Simulation summary

a-SiO2 with an OH site density of 4.1 sites/nm², reaction O-[C3H9Si]* + HfCl4 → O-HfCl3* + [C3H9Si]Cl at a full inhibitor layer of (dimethylamino)trimethylsilane (bound by SiMe3(NMe2) + H* → SiC3H9* + C2H7N; 2.8 per nm²), cell footprint 1.45 nm² by rev-vdW-DF2//r2SCAN+rVV10 (remark: not checked against measurements; one patch of a glass that a learned potential made; the slab has a lower form) → apparent activation energy relative to the separated reactants 1.10 eV, activation barrier relative to the adsorbed state 1.49 eV, reaction energy before product desorption, relative to the separated reactants -0.58 eV, overall reaction energy, separated reactants to separated products -0.02 eV
Ge(100)-(2×1):H with one H bonded to each Ge of every dimer, band of the rock of CH2 bonded to C and N (mixed with the rock of CH3 bonded to C; rock of CH3 bonded to N; the higher in wavenumber of 2 such; 2 modes per cell) at the reacting site after the step Ge-H* + Hf(NEtMe)4 → Ge-Hf(NEtMe)3* + HNEtMe, cell covering 1.3 square nanometres by r2SCAN+rVV10 (remark: the product may have lower forms) → intensity-weighted band centre (harmonic) 1157 1/cm
gas-phase reaction Si3H8 → SiH3SiSiH3 + H2 by r2SCAN-D4//PBE0-D3(BJ) (remark: not checked against measurements) → 298 K enthalpy of reaction 237.7 kJ mol⁻¹
Si substituting for Sc at the Σ5 (310)[001] symmetric tilt grain boundary in L12 Al3Sc, 1.89 solute atoms per nm² by LAK + Landauer transport (remark: the same calculation in r2SCAN missed its lab check on pure metals' clean boundaries; the solute changed the boundary's structure; may not be converged) → change in specific resistance relative to the clean grain boundary 0.090 fΩ m², specific resistance (resistance × area) 1.90 fΩ m², average reflection probability R 52.3 %, Landauer conductance per unit area 0.2752 ×10¹⁵ S/m²
third transition state in the aqueous cleavage of the Sn-O bond of Sn(OH)3-OSn(OH)2CH3 (a cluster model of a tin-oxo resist) by HF with H3O⁺, 3 further explicit waters, etchant at 1 mol/L, its parts already together, a path on which the metal first binds the new group; at this point: Sn-O breaks by ωB97M-V/SMD//B3LYP-D4 → WBI of the Sn–O bond to the leaving group 0.05, IAO atomic charge at the Sn centre 2.02 e, partial charge on the leaving oxygen from intrinsic atomic orbital analysis -0.91 e
single zinc atom on the (110) face of molybdenum by PBEsol (remark: the same calculation in r2SCAN+rVV10 missed its lab check on barriers) → hopping diffusion barrier E_hop along the lowest-barrier direction 0.244 eV
CuAl2 (copper dialuminide) [I4/mcm], Ru diffusion by exchange with a vacancy, substitutional on the Al site, paired with V_Al by r2SCAN (remark: not checked against measurements; an upper bound; activation energies built on it missed their lab check) → barrier to long-range 3D migration 1.19 eV, highest saddle-point energy for solute jumps, relative to the most stable solute–vacancy pair 1.10 eV
diamond cubic silicon [Fd-3m], Mo substitutional by DD-RSH-CAM → sole stable charge state 0.00 e
gaseous AsF2⁻, singlet, anion of: arsenic difluoride by PBE0-D3(BJ)//ωB97X-D3(BJ) → ΔE_elec(triplet − singlet) 0.24 eV
bare MgO(100), N atom (bonded to 2 C and Hf, and to Mg of the surface; N-C 1.46 Å, N-Hf 2.07 Å, N-surface Mg 2.42 Å) of intact adsorbed Hf(NMe2)4, coverage 0.71 per nm² by r2SCAN ΔSCF on r2SCAN+rVV10 geometries (remark: not checked against measurements) → N 1s core-level shift with respect to N bound to 2 C and Hf in gas-phase Hf(NMe2)4 -0.17 eV, initial-state term of ΔEB(N 1s), referenced to N coordinated to 2 C and Hf in the free Hf(NMe₂)₄ molecule 0.69 eV, N 1s binding-energy shift due to final-state effects, relative to nitrogen bonded to 2 C and Hf in gaseous tetrakis(dimethylamido)hafnium -0.86 eV
Ti3AlC(001)/amorphous HfO2/Ti3AlC(001), Hf atom (bonded to 6 O at 2.05 to 2.76 Å and 1 Al at 2.97 Å; 2.4 Å into the amorphous HfO2 from the electrode's outer plane) in a stack by r2SCAN ΔSCF (remark: atoms' shifts narrowly missed their lab check; one small model of the interface; the stack's own moments are left out; a final state screened by an electron from the metal, up to 1 eV under the poorly screened one; the oxide's binding energies are probably too high) → Hf 4f binding-energy shift from gaseous HfF4 (Fermi-level reference for the solid, vacuum-level reference for the gas) -9.23 eV
the reaction cyclo[C(CHC)CHCHCHCHCH]* → cyclo[C(CC)CHCHCHCHCH]* + H* on Ru(10-15) by r2SCAN+rVV10//rev-vdW-DF2 (remark: not checked against measurements) → ΔrE for separately adsorbed species -0.08 eV
[Ge(H2PO4)2(OH)2(H2O)] in aqueous solution, trigonal bipyramidal, singlet, ligand bound by 2 phosphoryl O, protonated at phosphoryl O ×4; ligand, in any protonation state: phosphate by B3LYP-D4/C-PCM with 12 explicit outer waters (remark: a species may have a lower form) → average bond distance between Ge and the phosphoryl O of the ligand 1.865 Å, d_avg(Ge–OH) 1.778 Å, d_avg(Ge–OH₂) 1.972 Å, number of H-bonds donated to outer-shell waters 6, number of HOH···solute hydrogen bonds from the outer waters 6
oxygen vacancy in amorphous In–Ga–Zn–O (In:Ga:Zn = 4:1:1), EF = E_CBM, μ = ½E(O2) by HISS (remark: a learned potential made the glass; not checked against measurements) → standard deviation across samples of the minimum formation energy over all sites, charge +2 0.50 eV, standard deviation across samples of the minimum formation energy over all sites, charge 0 0.17 eV
AlSb [F-43m], Mo on Al's site by DD-RSH-CAM (remark: a charge may not be stable) → lowest stable net charge -2 e
gaseous InFCl⁻, singlet, anion of: chlorofluoroindium by ωB97X-D3(BJ) → q_Hirshfeld(In) 0.02 e, q_Hirshfeld(F) -0.49 e, q_Hirshfeld(Cl) -0.53 e
monoclinic (P21/c) ZrO2 with Mo on 6.25% of the cation sites and compensating vacancies on 3.12% of the cation sites, stress-free, one quasi-random Zr29Mo2O64 cell by r2SCAN (remark: not checked against measurements) → energy relative to the polar orthorhombic Pca2_1 phase -46.5 meV per formula unit
2H-molybdenum disulfide, La incorporated on the Mo sublattice by r2SCAN+rVV10 (remark: this charge state isn't settled) → QTAIM charge of the La atom with the defect in the -1 charge state 1.54 e
gas-phase oxidative addition of SiH2Cl2 to RhCl(PF3) to form Rh(SiH2Cl)Cl2(PF3) by transition-state theory with Eckart tunneling on PW6B95-D3(BJ)//ωB97X-D3(BJ) (remark: the same calculation in ωB97M-V missed its lab check on rates; in ωB97M-V at 300 °C it's limited by collisions, so only an upper bound; needs a change of spin, so may be far slower; overstated, as the saddle lies below the reactants; may be far slower at low pressure) → log10 k (k in cm³ molecule⁻¹ s⁻¹, 100 °C, singlet path, high-pressure limit) -9.6, log10 k (k in cm³ molecule⁻¹ s⁻¹, 200 °C, singlet path, high-pressure limit) -9.5, log10 k (k in cm³ molecule⁻¹ s⁻¹, 300 °C, singlet path, high-pressure limit) -9.5, log10 k (k in cm³ molecule⁻¹ s⁻¹, 400 °C, singlet path, high-pressure limit) -9.6
gaseous YCl2(NHMe), name: dichloro(methylamido)yttrium by PBE0-D3(BJ)//ωB97X-D3(BJ) (remark: not checked against measurements) → ionization energy without geometry relaxation 8.95 eV, adiabatic IE 8.21 eV, vertical electron affinity 0.89 eV, AEA 1.02 eV, VDE of the anion 1.21 eV
SiCl4 on AlN(0001) with the top Al atoms 75% NH2- and 25% NH3-covered, coverage 1.00 × 10¹⁴ cm⁻², molecular state by HSE06-D3//r2SCAN+rVV10 (remark: not checked against measurements; the slab has an unscreened polarization field; at best metastable, as a reacted form is lower in r2SCAN+rVV10) → adsorption energy, negative when adsorption is favourable -0.47 eV
Pt3Bi2S2 [I2_13], r2SCAN-relaxed structure by PBEsol + Boltzmann transport with a constant mean free path (remark: the same calculation in r2SCAN missed its lab check) → normal Hall coefficient at 295 K (low field, negative for n-type conduction) 2.00 ×10⁻¹⁰ m³/C
NH* + * → H* + N* on Al-terminated Al3Ta(110), with * a surface site by harmonic transition-state theory on rev-vdW-DF2 (remark: this method missed its lab check on barriers) → log10 of the rate constant of the forward reaction in s⁻¹ at 200 °C -2.8, log10 of the rate constant of the forward reaction in s⁻¹ at 300 °C 0.1, log10 of the rate constant of the forward reaction in s⁻¹ at 400 °C 2.1, log10 of the backward rate constant in site⁻¹ s⁻¹ at 300 °C and unit coverages 7.4
gas-phase reaction Al(CH3CH(CH3)O)(CH3)2 + HOSiH2OSiH2OH → Al(OSiH2OSiH2OH)(CH3CH(CH3)O)(CH3) + CH4, second reactant: a molecular model of a pair of neighbouring silanols; surface modeled: silica by ωB97X-D3(BJ) (remark: the new group bends back onto the metal, which a surface may not allow) → new Al–O bond length in the first product 1.74 Å, Al–O Mayer bond order in the first product (new bond) 0.99, new H–O bond length in the first product 0.98 Å, H–O Mayer bond order in the first product (new bond) 0.86, q_Hirshfeld(Al) in product 1 0.53 e
the reactant complex of the gas-phase abstraction Ir(acac)(cod) + OH → Ir(CH3C(O)CHC(CH2)O)(cod) + H2O, doublet; acac: acetylacetonate, cod: 1,5-cyclooctadiene by ωB97X-D3(BJ) → S_rel (298 K, 1 bar, separated reactants as zero) -138.2 J/(mol K), length of the additional Ir-O bond between the two reactants 1.97 Å, Mayer bond order (MBO) of the additional Ir–O bond linking the reactants 0.93, Hirshfeld charge of the first reactant fragment 0.27 e, spin density summed over the first reactant's atoms 0.91
gaseous Nb(O)Me3⁻, doublet, anion of: trimethyloxoniobium by ωB97X-D3(BJ) → maximum Hirshfeld spin population on a single CH3 ligand 0.07
wurtzite GaN [P63mc], Pt on Ga's site, net spin 1 μB at charge +2 and 2 μB at charge +1 by HISS (remark: such values missed their lab check) → vertical photoluminescence energy for electron capture at charge +2 2.87 eV, vertical optical ionization energy, hole to the valence band, initial charge state +2 1.19 eV
GaAs:Cd (F-43m, [Cd] = 1.4×10²¹ cm⁻³, 6.25% of the Ga sublattice), neutral dopants arranged periodically, fixed undoped r2SCAN cell, without spin-orbit interaction by LAK on r2SCAN geometries (remark: the same calculation in HSE06 missed its lab check) → calculated doping-induced change in the separation of the host-like conduction and valence band edges -0.070 eV
AlMe2Cl adsorbed on bare monoclinic ZrO2(001), coverage 0.93 × 10¹⁴ cm⁻², molecular state by ωB97M-V//r2SCAN+rVV10 (remark: not checked against measurements; counts from the monomer, though the vapour can be largely dimers; the surface is metastable, as it has a lower form; at best metastable, as a reacted form is lower in r2SCAN+rVV10; a bond of the surface opens) → adsorption energy, negative when adsorption is favourable -3.32 eV
the reaction SiClN(CH3)2* → SiN(CH3)2* + Cl* on Si-terminated MnP-type RhSi(011) (axes b < a < c) by optB88-vdW//rev-vdW-DF2 (remark: the same calculation in rev-vdW-DF2 missed its lab check; no saddle, as the path falls straight to the products) → maximum energy along the proposed reaction path, relative to the adsorbed reactant 0.39 eV
CaSi [Cmcm], 0.2 at.% excess Ca by PBEsol + transition-state theory with r2SCAN vibrations (remark: the same calculation in r2SCAN missed its lab check on diffusion in compounds; a lower path may exist) → Ea of Si net-transport diffusivity (not tracer) at 300 °C, ∥ c 0.81 eV, base-10 logarithm of the net-transport diffusion coefficient of silicon along [001], as distinct from its tracer value, in cm²/s at 100 °C -14.3, base-10 logarithm of the net-transport diffusion coefficient of silicon along [001], as distinct from its tracer value, in cm²/s at 300 °C -10.4, base-10 logarithm of the net-transport diffusion coefficient of silicon along [001], as distinct from its tracer value, in cm²/s at 400 °C -9.4
gaseous nHexNH2, name: hexylamine by binary-encounter-Bethe (BEB) theory on Hartree-Fock orbitals with an ωB97M-V threshold (remark: not checked against measurements) → electron energy at which the ionization cross section peaks 76 eV